Calculated properties

Mg2ZnO3 (I4/mmm, tetragonal), +1.6% biaxial strain parallel to (001) by GLLB-SC -> m_e* 0.35 m0
lithium peroxide (P-62m, hexagonal) by DFT (r2SCAN) (remark: doubtful) -> m_e* 0.75 m0
CdInAlO4 (R3m, rhombohedral), +1.5% biaxial strain parallel to (0001) by LAK -> m_e* 0.26 m0
Sc2InAlN4 (C2/m, monoclinic), ε = +2.4% along [100], all other strain components zero by DFT (PBEsol) (remark: doubtful) -> m_e* 0.61 m0
HgZnGa4S8 (C2, monoclinic), under 6 GPa by DFT (PBE) -> m_e* 0.20 m0
Hf3ZrO8 (P1, triclinic) by DFT (PBE) -> m_e* 1.54 m0
GeSi4 (R3m, rhombohedral) by DFT (PBEsol) -> m_e* 0.27 m0
LaZrNO2 (Pmma, orthorhombic), under 10 GPa by DFT (PBEsol) -> m_e* 0.48 m0